Calculated properties

[PBE] hexagonal NiFe (P-6m2, No. 187), (11-20) surface plane, film 4.9 angstroms in thickness: surface energy = 2.60 J/m^2
[MACE-MPA-0 (machine-learned potential)] rhombohedral ScGaZnO4 (R3m, No. 160), (11-20) surface plane, film 8.2 angstroms in thickness: surface energy = 1.02 J/m^2